First-principles data

| Formula | Space group | Method | Result |
|---|---|---|---|
| nickel(II) selenate | #31 | r2SCAN+U | CBM effective mass 0.51 m0 |
| Al6Ti2Si | #12 | r2SCAN meta-GGA | second-order elastic constant C11 180 GPa; second-order elastic constant C12 47.4 GPa; second-order elastic constant C13 73.5 GPa; second-order elastic constant C22 208 GPa; second-order elastic constant C23 97.5 GPa; second-order elastic constant C33 172 GPa |
| C8H8Ag2N6O11Zn | #2 | r2SCAN+rVV10 | second-order elastic constant C24 -11.8 GPa; second-order elastic constant C25 -0.9 GPa; second-order elastic constant C26 2.1 GPa; second-order elastic constant C34 -22.3 GPa; second-order elastic constant C35 -12.6 GPa; second-order elastic constant C36 -2.0 GPa |
| FeLa3 | #63 | r2SCAN meta-GGA | plasma frequency 2.19 eV; rms Fermi velocity ⟨v_F²⟩^(1/2) 2.49 ×10⁵ m/s; ρ0λ product 28.0 ×10⁻¹⁶ Ω m²; lowest Drude plasma frequency 1.64 eV; max. plasma freq. 2.82 eV; figure of merit ρλ along the optimal transport axis 17.9 ×10⁻¹⁶ Ω m² |
| Mg5MnCl12 | C2/m | r2SCAN+U+rVV10 | manganese 3d occupation number per atom 5.2; centroid of the occupied Mn 3d PDOS (E_VBM = 0) -2.58 eV; chlorine 3p occupation number per atom 5.7; centroid of the occupied Cl 3p PDOS (E_VBM = 0) -2.33 eV |
| Al2Zn2ScAc | #164 | r2SCAN meta-GGA | net spin magnetic moment including spin–orbit interaction 0.13 μB per formula unit |
| Ag4MgSc5 | #123 | r2SCAN meta-GGA | real relative permittivity (n² − k²) at 633 nm -3.1; imaginary part of the dielectric function at 633 nm 8.8 |
| CaAg8Zn2 | C2/m | r2SCAN meta-GGA | Zn NQCC (absolute value) 4.94 MHz; highest-frequency Zn NQR line 1.45 MHz |